Calculated properties

When an O atom (bonded to 1 In, 2 Ga and 1 Zn; 3.14 Å from the defect) at an O vacancy (charge 0; the missing O was bonded to 1 In, 1 Ga and 1 Zn; nearest metals Zn at 1.7 Å, Ga at 1.7 Å, In at 2.5 Å, Ga at 2.6 Å and In at 2.9 Å) in amorphous InGaZnO4 is calculated with HSE06 on r²SCAN geometries (remark: such values missed their lab check; a learned potential made the glass; includes a lasting rearrangement of the glass), the NQCC C_Q for ¹⁷O is 3.25 MHz.